According to r2SCAN meta-GGA, the neutral germanium vacancy (V$_{Ge}$) (8-fold site) in Ni$_3$PtRu$_3$Ge$_4$ (P3m1, No. 156) (cell size N$_{atoms}$ = 33) has an average displacement of first-nearest-neighbor atoms away from the defect site of -0.009 Å and a max. displacement of host atoms of 0.237 Å.
According to r2SCAN meta-GGA, the neutral lanthanum vacancy (V$_{La}$) in Al$_2$LaSi$_2$ (I4/mmm, No. 139) (cell size N$_{atoms}$ = 45) has an average displacement of first-nearest-neighbor atoms away from the defect site of -0.063 Å and a max. displacement of host atoms of 0.148 Å.
According to r2SCAN meta-GGA, neutral antimony on the phosphorus site (Sb$_{P}$) in Al$_3$PAsSb (C222$_1$, No. 20) (cell size N$_{atoms}$ = 24) has an average displacement of first-nearest-neighbor atoms away from the defect site of 0.195 Å and a max. displacement of host atoms of 0.215 Å.
At the r2SCAN meta-GGA level, neutral ruthenium on the silicon site (Ru$_{Si}$) in Ru$_3$Sc$_4$Si (P4/mmm, No. 123) (cell size N$_{atoms}$ = 32) shows an average displacement of first-nearest-neighbor atoms away from the defect site of 0.000 Å and a max. displacement of host atoms of 0.096 Å.